compound; symmetry; system; theory; cell volume per atom [Å^3/atom]
Cd4HgSSe4; R3m; at p = 4 GPa; GGA-PBE; 26.9
LiAu6Cd; P4/mmm; -; PET-OMat-S (machine-learned potential); 17.6
V8CP; P4/mmm; at p = 6 GPa; GGA-PBE; 13.6
Na6PBi; P-6m2; -; RPBE; 29.0